DFT results

* B1 KF: PBEsol (remark: doubtful: it includes the strain energy of another functional's geometry) heat of formation -2.7 eV per atom [expt.: formation enthalpy = -562.4 kJ/mol (298 K)]